Calculated properties

crystal & space group & system & method & remark & result \\
\hline
quartz (SiO$_2$) & P3$_2$21 & pair made of a tin-for-silicon substitution and a gallium-for-silicon substitution & HSE06 hybrid DFT & - & pairing energy for (Ga$_{\mathrm{Si}}$-Sn$_{\mathrm{Si}}$)[0] formed from Ga$_{\mathrm{Si}}$[0] + Sn$_{\mathrm{Si}}$[0] (positive = bound) 0.16 eV; pairing energy for (Ga$_{\mathrm{Si}}$-Sn$_{\mathrm{Si}}$)[-] formed from Ga$_{\mathrm{Si}}$[-] + Sn$_{\mathrm{Si}}$[0] (positive = bound) -0.05 eV \\
CdSO₄·H₂O & P2₁/c, monoclinic & Li-on-Cd substitution, at the chemical potential limit most favorable to the defect & r²SCAN with HSE06 band edges & further charges may be stable & defect formation energy ΔH$_D$,q (q = 0, E$_F$ = E$_V$) 1.16 eV; defect formation energy ΔH$_D$,q (q = -1, E$_F$ = E$_V$) 2.91 eV \\
BaGaF$_5$ & P2$_1$2$_1$2$_1$ & praseodymium-for-barium substitution & HSE06 hybrid DFT & 4f levels left out & transition level (+/-) above E$_v$ 7.20 eV; transition level (+/-) below E$_c$ 1.34 eV \\
Mg6TiO8 & Fm-3m & Ti vacancy & HSE06 hybrid DFT & - & transition level (3-/4-) above E$_v$ 3.26 eV; transition level (3-/4-) below E$_c$ 2.21 eV \\
ordered Hf$_{0.5}$Zr$_{0.5}$O$_2$ & Pc & pair made of a silicon-for-hafnium substitution and a silicon-for-hafnium substitution, an ordered alloy & r2SCAN meta-GGA & some electrons of Si_Hf–Si_Hf(-2) may be the host's own & metastable double acceptor level (-/2-) above E$_v$ 3.83 eV \\
BaPt4Ge12 & Im-3 & (110) surface, ending in half a plane of Ge over 2 Ge & r2SCAN meta-GGA & - & workfunction 4.55 eV \\
monoclinic ZrO$_2$ & - & pair made of a vacant oxygen site and a calcium-for-zirconium substitution & HSE06 hybrid DFT & the host may rearrange around Ca_Zr(0) & pairing energy for neutral pair from neutral constituents (positive = bound) 6.62 eV \\
skutterudite IrAs$_3$ (310) & - & top layer half a plane of Ir, then As, from the bulk band edges & HSE06 hybrid DFT & - & E$_{vac}$ − E$_{VBM}$ 4.27 eV \\
Ba$_2$TaO$_5$ (100) & Pnma & top layer BaO$_2$, then O, Ta and Ba, from the bulk band edges & HSE06 hybrid DFT & - & E$_{vac}$ − E$_{VBM}$ 6.45 eV \\
SrLaAsSe & R3m & La vacancy & r²SCAN+rVV10 with HSE06 band edges & - & zero-phonon transition energy for electron capture by the q = -2 defect 0.69 eV; reorganization energy for electron capture by the q = -2 defect 0.27 eV; avg. phonon energy (e⁻ capture at q = -2) 18 meV; S (Huang–Rhys, lower bound) for e⁻ capture at q = -2 14.8; classical barrier height E$_b$ for radiationless electron capture at defect charge -2 0.16 eV; luminescence band maximum for radiative capture of an electron by the defect with charge -2 0.42 eV \\
Ag$_3$SbBr$_8$ & R$\bar{3}$m & - & r²SCAN+rVV10 & - & E$_{exfol}$ 14.8 meV/Å²; exfoliation energy 68 meV/atom; monolayer density of states at the Fermi level 0.58 per eV per atom; monolayer WF 6.51 eV \\
SrGeTeO$_6$ & P312 & germanium on the tellurium site & r²SCAN with HSE06 band edges & further charges may be stable & double acceptor level (-/2-) above E$_v$ 2.94 eV; double acceptor level (-/2-) below E$_c$ 2.19 eV \\